Calculated properties

* gaseous SeO(OH)⁺, singlet, cation of: hydroxooxoselenium: ωB97X-D3(BJ) distance from the Se centre to the nearest ligand O atom 1.562 Å, longest centre–ligand distance r_max(Se–O) 1.685 Å, O–Se–O valence angle 109 degrees
* gaseous SeO2Br⁺, singlet, rearranged, cation of: bromodioxoselenium: ωB97X-D3(BJ) shortest Se–O interatomic distance 1.564 Å, distance between the selenium and bromine atoms 3.077 Å